{"compound": "W2Cu3Co3", "space_group": "#38", "method": "PET-OMat-S (machine-learned potential)", "atomic volume [A^3/atom]": 12}